Simulation summary

According to HSE06 hybrid DFT, Si substituting for As (9-fold site) in CaPd6As4 in No. 187 (1 in 12) (remark: doubtful: it includes the strain energy of another functional's geometry) has a substitutional energy of -0.8 eV.

According to DFT (PBEsol), W substituting for Hf in HfZr2Ru3 in No. 123 (1 in 4) has a substitutional energy of 2.5 eV.

According to r2SCAN meta-GGA, a neutral K vacancy in K2RuF6 in No. 164 (27-atom cell) (remark: doubtful: the cells may be in different spin or electronic states, so their differences needn't come from the stated change) has a DOS within ~0.4 eV of E_F of 0.210 states/eV per atom.

At the DFT (PBEsol) level, Si substituting for Al (10-fold site) in NiAl2 in I4/mmm (1 in 20) shows a DOS within ~0.4 eV of E_F of 0.379 states/eV per atom.

According to r2SCAN meta-GGA, the (010) surface plane of HfZr2N in No. 71 (4.4 Å film) has an average distance from each atom to its closest neighbor of 2.253 angstrom, a slab thickness d between the centres of the outermost atoms of 2.528 angstrom and a minimum atomic pair distance r_min of 2.237 angstrom.

At the rVV10 level, a (111)-oriented slab of Pd6Zn2B (about 9 Å thick (on the ordered crystal's own axes)) (remark: doubtful) shows a DOS within ~0.2 eV of E_F of 0.281 states/eV per atom.

At the r2SCAN meta-GGA level, Ta substituting for Co in B2 cobalt aluminide (1 in 16) (remark: doubtful) shows a lattice parameter along the a axis of 2.867 angstrom, an average nearest-neighbor distance at the 8-coordinate dopant site of 2.624 angstrom and a volumetric strain based on volume per atom of 4.721 %.

At the rMS-RPBEl level, a neutral Li-on-Tl antisite in Na2LiTlCl6 in No. 146 (40-atom cell, from the pure elements) (remark: doubtful: it includes the strain energy of another functional's geometry) shows a formation enthalpy of 0.6 eV.